Calculated properties

When the reaction Al(EtCp)(CH3)2* → Al(CH3)2* + (EtCp)* on Al/Co-terminated CoAl(110) is calculated with RPBE//rev-vdW-DF2 (remark: an adsorbate's ring lies on the surface, and has nearly left its metal; may include the slab's own magnetism; only an estimate, as no saddle converged; the top lies below the separated reactants or products), the activation barrier from the adsorbed reactant is -0.11 eV.

When Au on the Ti site in tetragonal PTO is calculated with DD-RSH-CAM, the lowest stable charge is -3 e.

When an O atom (neighbours Ga at 1.93 Å (which has 4 O), In at 2.18 Å (6 O), In at 2.26 Å (4 O), In at 2.27 Å (6 O); 2.56 Å from the defect) at an O vacancy (charge 0; the missing O was bonded to 2 In and 1 Ga; nearest metals In at 1.5 Å, In at 1.8 Å, Ga at 2.2 Å, In at 3.6 Å and Ga at 3.7 Å) in a-In–Ga–Zn–O with cation ratio In:Ga:Zn = 3:2:1 is calculated with r2SCAN ΔSCF (remark: not checked against measurements; a learned potential made the glass; the structure isn't a minimum in HSE06), the core-level O 1s binding-energy shift (relative to its element's mean in the defect-free film) is -0.22 eV.

When Ag on the Al site in alpha-aluminum oxide (spin magnetic moments of 1 and 0 μB in charge states -1 and -2, respectively) is calculated with r2SCAN (remark: from an extrapolated curve; such barriers missed their lab check, and real ones can be far lower), the classical capture barrier from the configuration-coordinate curves (hole capture at charge -2) is 0.74 eV.

We ran r2SCAN ΔSCF on r2SCAN+rVV10 geometries on a surface O atom (bonded to H and Hf, and to Ta of the adsorbate; donating an H bond to O; 1.7 Å below the adsorbate-free surface's top heavy atom) beside the adsorbed product of the step O-H* + TaCl5 → O-TaCl4* + HCl on amorphous HfO₂ with a surface OH density of 6.7 nm⁻² (surface coverage 0.84 nm⁻²) (remark: its lab check passed, but had no case like this; one small patch, and a learned potential made the glass; the product may have lower forms) and found that its core-level O 1s binding energy (from the vacuum level of the adsorbate-free surface, calibrated to one measured line) is 536.40 eV, its core-level O 1s binding-energy shift (relative to the substrate's own line) is 2.05 eV, its initial-state part of the O 1s shift (relative to the substrate's own line) is 1.27 eV and its final-state (screening) part of the O 1s shift (relative to the substrate's own line) is 0.78 eV.

We ran RPBE//r2SCAN+rVV10 on the etch step (*Si)GeH3 + H(g) → *Si• + GeH4(g) (H• breaking the last Ge-Si back bond, from the Ge side; once the site has reacted with 2 H2) on H/Si₀.₅Ge₀.₅(100)-(2×1) at a coverage of one H on each dimer atom (initial bond lengths at the reacting Ge: Ge–H 1.53, 1.53 and 1.54, Ge–Si 2.40 Å, cleaved bond 2.40 Å, 1.22 nm² supercell) (remark: r2SCAN+rVV10 missed its lab check on barriers; no saddle was found; one random arrangement of the alloy; semilocal DFT tends to lower or remove radicals' barriers) and found that its overall barrier (largest rise from any state to a later one, desorption included) is 0.07 eV.

We ran LDA on r2SCAN+rVV10 geometries on a shorted capacitor of polar (Pca21) Hf0.5Zr0.5O2 (001) between Mo(110) electrodes (8 cation planes thick, ordered alloy, bcc Mo strained to fit the film, abrupt single-domain model, polarization counted from cubic fluorite, with Mo in place of all the outermost cations and 1 O added for each outermost cation at its top interface, polarized away from the top interface) (remark: not checked against measurements; sensitive to spin; the film became distorted at an interface) and found that its out-of-plane electric field in the film (negative if it opposes the polarization) is -6.6 MV/cm.

When an O atom (bonded to 2 In and 2 Zn; 3.71 Å from the defect) at interstitial H (charge -1; as a hydroxyl; nearest metals Zn at 2.5 Å, Zn at 2.6 Å, Zn at 2.7 Å, Zn at 2.7 Å and In at 2.9 Å) in indium zinc oxide (amorphous, 1 In per 3 Zn) is calculated with LAK on r2SCAN geometries (remark: such values missed their lab check; a learned potential made the glass; it may ionize in a larger cell; metals trap two of the electrons, and in HSE06 such forms are almost never as stable as charge +1; includes a lasting rearrangement of the glass), the quadrupole coupling C_Q of ¹⁷O is -2.32 MHz.